Formula	Case	Theory	Remark	Imaginary vibrational frequency of B in the fixed host (lowest of three modes) [cm⁻¹]	Partial-Hessian vibrational frequency (only the B atom displaced, middle of three modes) [cm^-1]	Highest of the three local vibrational mode (LVM) frequencies of B in the frozen host [cm^-1]
added boron atom in amorphous MoN	in one cell, at the highest saddle of the easiest endless path, with nearby atoms N 1.97, Mo 2.02, Mo 2.04, Mo 2.25, Mo 2.25, Mo 2.55 Å away	r2SCAN meta-GGA	a learned potential made the glass	209	571	846